First-principles data

According to r²SCAN, MgFe2Ir4Al in P4mm has a volume of 13.7 Å³/atom. According to r²SCAN, Ca2Y2O5 (calcium yttrium oxide) in P-1, no. 2 has a density of 4.07 g/cm³ and a cohesive energy of 6.42 eV/atom. According to r2SCAN+rVV10, Bi2RuO7 (bismuth ruthenium oxide) in P2_1, no. 4 has an energy of formation of -1.05 eV/atom. At the r²SCAN level, FePd2ZnAs (iron palladium zinc arsenide) in P4/nmm, no. 129 shows a volume of 15.2 Å³/atom. According to r2SCAN+rVV10, V4SiAs4 in Pmmn, no. 59 has an energy of formation of -0.53 eV/atom. At the r²SCAN level, NbCr4C3 in R-3m shows a volume of 11.2 Å³/atom. According to r²SCAN, V2(CN2)N2 in Cmc2_1, no. 36 has a net moment of 0.29 μB/atom. According to DD-r2SCANH with spin-orbit coupling, BiHg3SeS3Br in P6_3mc, no. 186 has a calculated band gap of 2.23 eV.